Computed values

1. bare α-Al2O3(0001), Ti atom (bonded to 4 Cl, and to 3 O of the surface) of intact adsorbed TiCl4, coverage 0.73 per nm²: r2SCAN ΔSCF on r2SCAN+rVV10 geometries (remark: not checked against measurements; partly dissociated, with a bond stretched by over 18%; less sure, as electrons probably drifted into a level that the hole pulls down; less sure for a transition metal in a compound) Ti 2p3/2 chemical shift referenced to the titanium atom bonded to 4 Cl in the free TiCl4 molecule -1.49 eV, final-state component ΔE_final of the Ti 2p3/2 shift from Ti bonded to 4 Cl in TiCl4 gas -1.80 eV
2. bare (101) surface of anatase TiO2, surface Ti atom (bonded to 5 O, and to O of the adsorbate; 0.5 Å below the adsorbate-free surface's top heavy atom) beside the adsorbed product of the step MoO2Cl* → MoO2* + Cl* (earlier: MoO2Cl2 dissociates at its bond to Cl), coverage 0.86 × 10¹⁴ cm⁻²: HSE06 ΔSCF on r2SCAN+rVV10 geometries (remark: its lab check passed, but had no case like this; the product may have lower forms; less sure for a transition metal in a compound) Ti 2p3/2 CLS relative to the substrate component -0.10 eV
3. bare TiN(100), surface Ti atom (bonded to 5 N, and to F of the adsorbate; 0.1 Å below the adsorbate-free surface's top heavy atom; one of 2 alike) beside intact adsorbed BF3, coverage 0.86 per nm²: PBEsol ΔSCF on r2SCAN+rVV10 geometries (remark: its lab check passed, but had no case like this) Ti 2p3/2 CLS relative to the substrate component 0.11 eV
4. clean C54-TiSi2(001) slab, surface Ti atom (bonded to 2 H and 8 Si, and to C of the adsorbate; level with the adsorbate-free surface's top heavy atom) beside intact adsorbed Pt(MeCp)Me3, coverage 0.64 × 10¹⁴ cm⁻²: RPBE ΔSCF on r2SCAN+rVV10 geometries (remark: its lab check passed, but had no case like this; the thin slab distorts; the surface is metastable, as it has a lower form; partly dissociated, with a bond stretched by over 18%; at best metastable, as a reacted form is lower) Ti 2p3/2 CLS relative to the substrate component 0.62 eV
5. Si(100)-p(2×2) (clean, buckled dimers), Ti atom (bonded to 4 O, and to 2 Si of the surface) of intact adsorbed Ti(OMe)4, coverage 0.85 × 10¹⁴ cm⁻²: HSE06 ΔSCF on r2SCAN+rVV10 geometries (remark: not checked against measurements; less sure, as electrons probably drifted into a level that the hole pulls down; less sure for a transition metal in a compound) core-level Ti 2p3/2 binding-energy shift (relative to Ti bonded to 4 O in gaseous Ti(OMe)4) -0.95 eV
6. amorphous InGaZnO4 bearing 6.9 OH groups per square nanometer, Ti atom (in C6H18N3Ti; bonded to 3 N, and to 2 O of the surface) of the adsorbed product of the step O-H* + Ti(NMe2)4 → O-Ti(NMe2)3* + HNMe2, coverage 0.86 × 10¹⁴ cm⁻²: r2SCAN ΔSCF on r2SCAN+rVV10 geometries (remark: not checked against measurements; one small patch, and a learned potential made the glass; the surface is metastable, as it has a lower form; the product may have lower forms; less sure for a transition metal in a compound) core-level Ti 2p3/2 binding-energy shift (relative to Ti bonded to 4 N in gaseous Ti(NMe2)4) 0.46 eV, initial-state part of the Ti 2p3/2 shift (relative to Ti bonded to 4 N in gaseous Ti(NMe2)4) 1.35 eV, final-state (screening) part of the Ti 2p3/2 shift (relative to Ti bonded to 4 N in gaseous Ti(NMe2)4) -0.89 eV
7. 0.25 ML O(fcc)/Ir(111)-(2×2), Ti atom (bonded to 4 Cl, and to O of the surface) of intact adsorbed TiCl4, coverage 0.98 × 10¹⁴ cm⁻²: PBEsol ΔSCF on r2SCAN+rVV10 geometries (remark: not checked against measurements; less sure for a transition metal in a compound) work-function-corrected Ti 2p3/2 binding energy shift vs. Ti with 4 bonded Cl neighbours in TiCl4 vapour (Φ of the adsorbate-free surface added) -3.24 eV
8. gaseous titanium tetraiodide (TiI4), Ti atom (bonded to 4 I), isolated, in vacuum: RPBE ΔSCF on r2SCAN+rVV10 geometries (remark: less sure for a transition metal in a compound) Ti 2p3/2 chemical shift referenced to the titanium atom bonded to 4 Cl in the free TiCl4 molecule -1.82 eV
9. O(2×2)/Ru(0001) surface with hcp-site O at 1/4 ML coverage, Ti atom (bonded to 4 I, and to O and 2 Ru of the surface) of intact adsorbed TiI4, coverage 0.99 × 10¹⁴ cm⁻²: r2SCAN ΔSCF on r2SCAN+rVV10 geometries (remark: not checked against measurements; partly dissociated, with a bond stretched by over 18%; at best metastable, as a reacted form is lower; a bond of the surface opens; less sure for a transition metal in a compound) core-level Ti 2p3/2 binding-energy shift (relative to Ti bonded to 4 I in gaseous titanium tetraiodide, after adding the adsorbate-free surface's work function) -2.99 eV, initial-state part of the Ti 2p3/2 shift (relative to Ti bonded to 4 I in gaseous titanium tetraiodide, after adding the adsorbate-free surface's work function) -0.38 eV, final-state (screening) part of the Ti 2p3/2 shift (relative to Ti bonded to 4 I in gaseous titanium tetraiodide, after adding the adsorbate-free surface's work function) -2.61 eV
10. OH-terminated MgO(111) with a bridging OH density of 13.1 nm⁻², Ti atom (bonded to 4 Cl, and to O of the surface) of intact adsorbed TiCl4, coverage 1.09 × 10¹⁴ cm⁻²: HSE06 ΔSCF on r2SCAN+rVV10 geometries (remark: not checked against measurements; a bond of the surface opens; less sure, as electrons probably drifted into a level that the hole pulls down; less sure for a transition metal in a compound) Ti 2p3/2 chemical shift referenced to the titanium atom bonded to 4 Cl in the free TiCl4 molecule -4.53 eV
11. hydroxyl-covered monoclinic HfO2(-111) with OH densities of 2.3 nm⁻² (terminal) and 2.3 nm⁻² (bridging), Ti atom (in C9H21O3Ti; bonded to 3 O, and to 2 O of the surface) of the adsorbed product of the step O-H* + Ti(OiPr)4 → O-Ti(OiPr)3* + iPrOH, coverage 0.76 × 10¹⁴ cm⁻²: r2SCAN ΔSCF on r2SCAN+rVV10 geometries (remark: not checked against measurements; the product may have lower forms; less sure for a transition metal in a compound) core-level Ti 2p3/2 binding-energy shift (relative to Ti bonded to 4 O in gaseous Ti(OiPr)4) 0.16 eV, initial-state part of the Ti 2p3/2 shift (relative to Ti bonded to 4 O in gaseous Ti(OiPr)4) 1.26 eV, final-state (screening) part of the Ti 2p3/2 shift (relative to Ti bonded to 4 O in gaseous Ti(OiPr)4) -1.10 eV
12. clean AlN(10-10), Ti atom (bonded to 4 Cl, and to 2 N of the surface) of intact adsorbed TiCl4, coverage 1.08 × 10¹⁴ cm⁻²: PBEsol ΔSCF on r2SCAN+rVV10 geometries (remark: not checked against measurements; partly dissociated, with a bond stretched by over 18%; less sure, as electrons probably drifted into a level that the hole pulls down; less sure for a transition metal in a compound) Ti 2p3/2 chemical shift referenced to the titanium atom bonded to 4 Cl in the free TiCl4 molecule -2.69 eV
13. clean Si-Co-Si trilayer-terminated CoSi2(111), Ti atom (bonded to 4 Cl, and to Co and 2 Si of the surface) of intact adsorbed TiCl4, coverage 0.91 × 10¹⁴ cm⁻²: r2SCAN ΔSCF on r2SCAN+rVV10 geometries (remark: not checked against measurements; at best metastable, as a reacted form is lower; less sure for a transition metal in a compound) work-function-corrected Ti 2p3/2 binding energy shift vs. Ti with 4 bonded Cl neighbours in TiCl4 vapour (Φ of the adsorbate-free surface added) -4.34 eV, Ti 2p3/2 binding-energy shift excluding final-state relaxation, with the pre-adsorption surface work function added (reference: Ti bonded to 4 Cl in gas-phase TiCl4) -0.71 eV, relaxation contribution to the Ti 2p3/2 chemical shift relative to Ti bonded to 4 Cl in the free TiCl4 molecule, after addition of the adsorbate-free substrate's work function -3.63 eV